Calculations on tetragonal Au1 Cu2 Ta1 Te4 (P-42m, #111) (temperature: 600, bands: hse06, carriers: electrons, doping: 19) with r²SCAN's bands fitted to HSE06's (with spin-orbit coupling) yield a HSE06 band gap of the underlying bands, including spin–orbit coupling of 1.35 eV.

Calculations on orthorhombic Cu1 Mo2 Nb1 Se6 (Cmc2_1, #36) with HSE06 hybrid DFT yield an average volume per atom of 20 Å3/atom.

Calculations on the (100) facet of cubic lead disulfide (Pa-3, #205) with r²SCAN+rVV10 yield a surface energy σ of 0.2 J m⁻².

Calculations on the (10-11) facet of rhombohedral Ag1 S2 Sc1 (R-3m, #166) with r2SCAN meta-GGA yield a surface energy σ of 0.5 J m⁻².